Crystal; Symmetry; Method; Remark; Highest phonon wavenumber at q = 0 (without LO–TO splitting) [cm⁻¹]
lanthanum sulfochloride; P4/nmm, #129; DFT (r2SCAN); without LO-TO splitting; 289
Hf2CO; R3m, #160; SevenNet-0 (machine-learned potential); "doubtful: it relaxed to a cell whose proportions differ from the given one's by over 8%; without LO-TO splitting"; 514